LaInTe2 (R3m) (+2% uniaxial strain along [11-20], other dimensions held) was studied in SCAN0, where its calculated band gap equals 1.88 eV.

AuF$_{6}$Mn (R$\bar{3}$) was studied in CHGNet 0.3.0 (machine-learned potential), where its volume equals 14.2 Å³/atom.